DFT results

At the DFT-r2SCAN level, CaMg2Au4 [Immm] shows a resistivity times mean free path along worst axis of 19.6 ×10⁻¹⁶ Ω m².
At the DFT-r2SCAN level, Mg8Ag2Sn [C2/m] shows a resistivity times mean free path along worst axis of 19.1 ×10⁻¹⁶ Ω m².
According to DFT-r2SCAN, SrAgF6 [R-3m] has a resistivity times mean free path along worst axis of 53.8 ×10⁻¹⁶ Ω m² and a spin polarisation of current of 100 %.
According to DFT-r2SCAN, CuCoS4 [P2/m] has a resistivity times mean free path along worst axis of 20.5 ×10⁻¹⁶ Ω m² and a spin polarisation of current of 54 %.
According to DFT-r2SCAN, La2Pt4Al3Ge [P-4m2] has a resistivity times mean free path along worst axis of 37.2 ×10⁻¹⁶ Ω m².
At the DFT-r2SCAN level, Zr4CoSi [P4/mcc] shows a resistivity times mean free path along worst axis of 23.7 ×10⁻¹⁶ Ω m² and a spin polarisation of current of -5 %.
According to DFT-r2SCAN, Mg2Al7 [P-31m] has a resistivity times mean free path along worst axis of 7.09 ×10⁻¹⁶ Ω m².
At the DFT-r2SCAN level, Ba3Au3Zn2 [Cmcm] shows a resistivity times mean free path along worst axis of 31.5 ×10⁻¹⁶ Ω m².